Q: What does GGA-PBE give for B2 ZnTi in Pm-3m, #221?
A: The modulus of rigidity (Hill average) is 49.53 GPa, the VRH Young's modulus is 129.7 GPa, the C11 is 135.2 GPa, the C12 is 102.0 GPa, the C44 is 98.71 GPa and the polycrystalline Poisson's ratio ν (Hill average) is 0.309.

Task: estimate the PET-OMat-S (machine-learned potential) result for MnFeNi2 in Pmmm (remark: doubtful: it relaxed to a cell whose proportions differ from the given one's by over 8%).
Answer: modulus of rigidity (Hill average) 59.24 GPa and VRH Young's modulus 153.8 GPa